Computed values

According to ωB97M-V/C-PCM//B3LYP-D4 with no outer waters, the formation of [SiO(C2H3NO2)(OH)2]²⁻ from [SiO2(OH)2]²⁻ and C2H5NO2 in aqueous solution with release of H2O (ligand, in any protonation state: acetohydroxamate) (remark: not checked against measurements, and ωB97M-V/SMD's mean absolute error on binding constants is 8.1 log units) has a decimal logarithm of the equilibrium constant K at 25 °C of 8.3.

At the ωB97M-V/SMD//B3LYP-D4 with 12 explicit outer waters level, the aqueous equilibrium [MoO2Cl(OH)(H2O)2] + Cl⁻ + H⁺ ⇌ [MoO2Cl2(H2O)2] + H2O (remark: not checked against measurements, and ωB97M-V/SMD's mean absolute error on binding constants is 1.8 log units) shows a decimal logarithm of the equilibrium constant K at 25 °C of -6.1 and a standard Gibbs free energy of reaction at 25 °C of 34.8 kJ mol⁻¹.